First-principles data

A (010) slab of monoclinic Ba2LaNbO6 (No. 12) (slab thickness = 12.1 Å) was studied in MACE-MPA-0 (machine-learned potential), where its surface energy σ equals 1.01 J m-2.
Within DFT-r2SCAN, a (110) slab of tetragonal MnFePtNi (No. 99) (slab thickness = 11.4 Å) (remark: doubtful: it includes the strain energy of another functional's geometry) is found to have a surface energy σ of 2.04 J m-2.
The (10-10) surface of TiS (P63/mmc) (11.3 Å film) was studied in PBE+rVV10L (remark: doubtful: it includes the strain energy of another functional's geometry), where its surface energy σ equals 1.33 J m-2.
Within DFT-r2SCAN, the (100) surface of Hf5ZrN6 (C2/m) (4.8 Å film) (remark: doubtful: it includes the strain energy of another functional's geometry) is found to have a surface energy σ of 3.13 J m-2.
The (110) surface of RuCoZnGe (F-43m) (6.2 Å film) was studied in MACE-MPA-0 (machine-learned potential), where its surface energy σ equals 1.43 J m-2.
Within r2SCAN+D4, a (110) slab of tetragonal SrCa (No. 123) (slab thickness = 14.4 Å) (remark: doubtful: it includes the strain energy of another functional's geometry) is found to have a surface energy σ of 0.44 J m-2.
Within PET-MAD-S 1.6 (machine-learned potential), the (001) surface of rock-salt PbSe (Fm-3m) (18.3 Å film) is found to have a surface energy σ of 0.20 J m-2.
Within rev-vdW-DF2, the (11-20) surface of Sc2Al (P63/mmc) (4.9 Å film) is found to have a surface energy σ of 1.37 J m-2.